As on N's site next to Be on Ga's site in wurtzite GaN [P63mc] (charge 0, spin 1/2, about Cs symmetry, nucleus: N with 1 Be at 1.73 Å and 3 Ga at 1.95 to 1.97 Å, 2.99 Å from the atom with the most spin, mean of 2 alike) was studied in r2SCAN on HSE06 geometries, where its quadrupole coupling eQVzz/h of ¹⁴N equals -0.96 MHz and its net spin on the atom (in its Voronoi cell) equals 0.076 electrons.
Be on Al's site next to Mg on Al's site in wurtzite AlN [P63mc] (charge -1, spin 1/2, about Cs symmetry, nucleus: N with 4 Al at 1.88 to 1.90 Å, 2.92 Å from the atom with the most spin, mean of 2 alike) was studied in PBEsol on HSE06 geometries (remark: the sign means little, as η is near 1), where its quadrupole coupling eQVzz/h of ¹⁴N equals 0.17 MHz.
A manganese-for-boron substitution in c-boron nitride (charge 0, spin 2, about D2d symmetry, nucleus: N with 3 B at 1.50 to 1.54 Å and 1 Mn at 1.81 Å, 1.81 Å from the atom with the most spin, mean of 4 alike) was studied in r2SCAN on HSE06 geometries (remark: the ground state is unsure), where its quadrupole coupling eQVzz/h of ¹⁴N equals -1.63 MHz and its net spin on the atom (in its Voronoi cell) equals 0.069 electrons.